Computed values

When the CaAuGa(101) surface (space group Pnma, no. 62) (outermost layer Ca2Au, subsurface Ga) is calculated with r²SCAN, the surface formation energy is 0.7 J/m².
We ran r²SCAN on the ZnInCrS4(110) surface (space group Imma, no. 74) (outermost layer half a plane of Zn, subsurface S) and found that its surface formation energy is 0.6 J/m².
We ran r²SCAN on the Nb2InC MAX phase(10-11) surface (outermost layer half a plane of C, subsurface In) and found that its surface formation energy is 2.0 J/m².
We ran r²SCAN on the wolframite-type MgMoO4(010) surface (space group P2/c, no. 13) (outermost layer 2 O, subsurface Mg) and found that its surface formation energy is 0.6 J/m².
We ran r²SCAN on the Hf2GaC(10-11) surface (space group R-3m, no. 166) (outermost layer half a plane of Ga, subsurface Hf) and found that its surface formation energy is 2.3 J/m².
When the Ti4NiIr3(114) surface (space group I4/mmm, no. 139) (outermost layer Ti4NiIr3, subsurface Ti4NiIr3) is calculated with r²SCAN, the surface formation energy is 1.8 J/m².
We ran r²SCAN on the (10-11) surface of YCo3 (space group R-3m) (ending in half a plane of Y over Co) and found that its surface formation energy is 1.6 J/m².
When the Nb3VSe6(0001) surface (space group P6322, no. 182) (outermost layer half a plane of V, subsurface 3 Se) is calculated with r²SCAN, the surface formation energy is 0.8 J/m².